DFT results

r2SCAN+rVV10 predicts that KBiTe2 (space group R-3m) has a formation energy of -0.73 eV per atom.

r2SCAN+rVV10 predicts that MoTa2O8 (space group Cmm2) has a formation energy of -2.75 eV per atom.

r2SCAN meta-GGA predicts that Ca4Ta3NbN8 (space group R-3m) has a formation energy of -1.42 eV per atom.

r2SCAN meta-GGA predicts that Al2GeAs (space group P-4m2) has a formation energy of -0.18 eV per atom.

r2SCAN+D4 gives Bi2NbHf (space group Pmma) (non-spin-polarized) a formation energy of -0.15 eV per atom.

r2SCAN meta-GGA predicts that CuGe2O5 (space group Pmma) has a formation energy of -1.49 eV per atom.

r2SCAN meta-GGA gives PtPdOs2Zr2Hf2Sb4 (space group C2) a formation energy of -0.84 eV per atom.

HSE06+D3 gives Sn2SbS2I3 (space group Cmc21) a formation energy of -0.42 eV per atom.

r2SCAN meta-GGA gives Be6Si4CO12 (space group I-43m) a formation energy of -2.71 eV per atom.

r2SCAN meta-GGA predicts that Tc3Re2Mo3Zr4 (space group P-6m2) has a formation energy of -0.27 eV per atom.

HSE06 hybrid DFT predicts that MoZr2N4 (space group Pnma) has a formation energy of -1.12 eV per atom.

r2SCAN meta-GGA gives TcNbN (space group P4/mmm) a formation energy of -0.73 eV per atom.

r2SCAN meta-GGA gives Y5Si3 (space group P63/mcm) a formation energy of -0.78 eV per atom.

r2SCAN meta-GGA predicts that AlSbO4 (space group Cmmm) has a formation energy of -2.31 eV per atom.

r2SCAN meta-GGA predicts that Zn2CuCa2P3 (space group P63/mmc) has a formation energy of -0.91 eV per atom.

r2SCAN meta-GGA gives Bi2AlGa2InSb2 (space group R3m) a formation energy of -0.13 eV per atom.

r2SCAN meta-GGA predicts that Nb4Ca3NaO12 (space group Pmmn) has a formation energy of -3.00 eV per atom.

r2SCAN meta-GGA predicts that Nb9V (space group R-3m) has a formation energy of 0.01 eV per atom.

DFT (PBEsol) predicts that La2MgSi2S2 (space group R-3m) has a formation energy of -1.34 eV per atom.

DFT (PBEsol) predicts that Hf18MgLi5N24 (space group P-3m1) has a formation energy of -1.73 eV per atom.

r2SCAN+rVV10 gives wurtzite BeS a formation energy of -1.23 eV per atom. Measurements on BeS (F-43m) find a formation enthalpy of -56.1 kcal/mol (298 K).

r2SCAN+rVV10 gives AgTlO2 (space group P63/mmc) a formation energy of -0.58 eV per atom.

DFT (PBEsol) predicts that Hf2CPo (space group P63/mmc) has a formation energy of -0.68 eV per atom.

r2SCAN+rVV10 gives SnHgAg2S4 (space group I-42m) a formation energy of -0.29 eV per atom.